DFT results

rhombohedral CrTi2NbN4 (space group R3m), N_i[0] defect, 32-atom cell / HISS (remark: doubtful) / total magnetic moment per cell 9.48 μ_B